Computed values

## the gas-phase protolysis Pt(CH3)3Cp + N2H4 → Pt(NH2NH)(CH3)3 + CpH
ωB97X-D3(BJ) results
r(Pt–N) for the bond formed in the first product: 2.06 Å
Mayer bond order (MBO) of the newly formed Pt–N bond in the first product: 0.97
partial atomic charge (Hirshfeld) on Pt in product 1: 0.51 e
length of the newly formed H–C bond in the second product: 1.11 Å
Mayer bond order of the second product's new hydrogen–carbon bond: 0.92